DFT results

When Al2NiIr2FeHf2 (P-4m2) is calculated with PET-OMat-S (machine-learned potential), the enthalpy of formation is -0.78 eV per atom. When W5Nb2 (R-3m) is calculated with mBEEF (remark: doubtful: it includes the strain energy of another functional's geometry), the enthalpy of formation is -0.06 eV per atom. We ran r²SCAN on W2Hf3C2N3 (R3m) (remark: doubtful: it includes the strain energy of another functional's geometry) and found that its enthalpy of formation is -0.97 eV per atom. We ran GGA-PBEsol on LiNbF6 (R-3) and found that its enthalpy of formation is -3.17 eV per atom. We ran r²SCAN on TaNbN2 (Pmma) and found that its enthalpy of formation is -1.28 eV per atom. When CaPbY4O8 (F-43m) is calculated with r²SCAN, the enthalpy of formation is -3.38 eV per atom. When ZrCr2SiC4 (P3m1) is calculated with GGA-PBEsol, the enthalpy of formation is 0.12 eV per atom. When Si7C (Pm) is calculated with GGA-PBEsol, the enthalpy of formation is 0.17 eV per atom. When InGa2AlP4 (P-42m) is calculated with HSE06, the enthalpy of formation is -0.50 eV per atom. We ran vdW-DF-C09 on Zn2CuBa (R-3m) and found that its enthalpy of formation is -0.13 eV per atom. We ran optB88-vdW on Ni7RuGe4 (P-3m1) (remark: doubtful: it includes the strain energy of another functional's geometry) and found that its enthalpy of formation is -0.20 eV per atom. We ran HSE06 on SnTaSi6C4Ge4 (Amm2) (remark: doubtful: it includes the strain energy of another functional's geometry) and found that its enthalpy of formation is 0.37 eV per atom.